First-principles data

According to r2SCAN, AgAuBaSe4Sn (space group C2) has an atomic volume of 29 Å3/atom.